First-principles data

Q: What does r²SCAN give for MgPd$_3$Al$_3$ [R-3m]?
A: The magnitude of C$_Q$(Pd) is 51.6 MHz, the Pd NQR frequency ν$_{NQR}$ (highest line) is 15.4 MHz, the main component V$_{zz}$ of the EFG tensor at Al is 2.64 ×10²¹ V/m², the EFG asymmetry parameter η at the Al site is 0.58, the magnitude of C$_Q$(Al) is 9.36 MHz and the Al NQR frequency ν$_{NQR}$ (highest line) is 2.65 MHz.